formula  case  method  shortest H-Rh distance from the solute [Å]  Bader charge of the H solute [e]  Voronoi volume of the H solute [Å³]
H solute atom at the [1-10]-axis Σ11 symmetric tilt CSL boundary on the (113) plane of fcc Rh  site of lowest segregation energy, one solute atom per 0.84 nm²  DFT (r2SCAN)  1.87  -0.09  8.3